First-principles data

Formula; Space group; System; Theory; E_form [eV atom⁻¹]
Ge2S3; R-3; -; r²SCAN+rVV10; -0.35
In₂WO₆; No. 60; spin-restricted; DFT (r2SCAN); -2.06